At the transition-state theory on optB88-vdW//r2SCAN+rVV10 level, tetrakis(dimethylamido)zirconium adsorbed on a full inhibitor layer of acetic acid (bound by AcOH + OH* → C2H3O2* + H2O; 4.5 per nm²), less one molecule per cell, on hydroxylated monoclinic ZrO2(-111), with 4.5 bridging OH per nm² (1.33 nm² cell) (remark: not checked against measurements; with estimated vibrations) shows a molecular desorption activation energy from the local Arrhenius slope at 250 °C of 1.25 eV, a common logarithm of k_des in s⁻¹ for the molecularly adsorbed species leaving intact at 150 °C of 7.4, a common logarithm of k_des in s⁻¹ for the molecularly adsorbed species leaving intact at 250 °C of 10.3 and a common logarithm of k_des in s⁻¹ for the molecularly adsorbed species leaving intact at 350 °C of 12.2.